DFT results

* rearranged form of fluorinated monoclinic HfO2(-111), with F, then modified (O replaced by 2 F: 1.5 per nm²), recoil ejection of HfF5 from the surface, kick along the outward normal to the group HfF5 as a whole with ligands that it shared with its neighbours, which has 2 Hf-O, 1 Hf-F and 5 F-Hf bonds to the surface and whose Hf lies 3.77 Å below the highest atom, 1.31 nm² cell at 0 K: r2SCAN+rVV10 on r2SCAN geometries (remark: not checked against measurements) energy to remove a neutral HfF5 fragment to infinity without any relaxation 15.94 eV